Calculated properties

SrCaTi₂O₆ (Fm3̄m); DFT-LDA (remark: doubtful: the cell and its end members may not have kept one structure); SrTiO₃–CaTiO₃ mixing energy (Pm3̄m endmembers as reference) 2.346 meV per atom